DFT results

Nd3TcO7 in Amm2 by DFT (r2SCAN) => formation enthalpy -3.06 eV atom⁻¹
Mg4TeSe3 in I-42m by r2SCAN+rVV10 => formation enthalpy -1.33 eV atom⁻¹
Rb2NaTaSe4 in Fddd by r2SCAN+rVV10 => formation enthalpy -1.19 eV atom⁻¹
BaMn2Ru4O11 in P6_3mc by DFT (r2SCAN) => formation enthalpy -1.64 eV atom⁻¹
NaGd4S5 in I4/m by DFT (r2SCAN) => formation enthalpy -2.21 eV atom⁻¹
orthorhombic MgGeN2 in Pna21 by r2SCAN+rVV10 => formation enthalpy -0.79 eV atom⁻¹
Ag2CdGeTe4 in I-4 by DFT (r2SCAN) => formation enthalpy -0.21 eV atom⁻¹
K4Mg3H10 in I4/mmm by r2SCAN+rVV10 => formation enthalpy -0.38 eV atom⁻¹
Ir3Sn7 in Im-3m by DFT-PBEsol => formation enthalpy -0.29 eV atom⁻¹
Sr2NiGa in R3m by r2SCAN+rVV10 => formation enthalpy -0.27 eV atom⁻¹
Na2PdP2O7 in C2/c by r2SCAN+rVV10 => formation enthalpy -2.14 eV atom⁻¹
La3Al2O7 in I4/mmm by DFT (r2SCAN) => formation enthalpy -3.48 eV atom⁻¹
YMn2Co4Ge6 in Cmmm by DFT (r2SCAN) => formation enthalpy -0.25 eV atom⁻¹
Hf6Co8Be15 in Fm-3m by DFT (r2SCAN) => formation enthalpy -0.28 eV atom⁻¹
RbNa2AuO2 in Pnnm by DFT (r2SCAN) => formation enthalpy -1.20 eV atom⁻¹
Ba2NbO4 in I4/mmm by DFT (r2SCAN) => formation enthalpy -3.02 eV atom⁻¹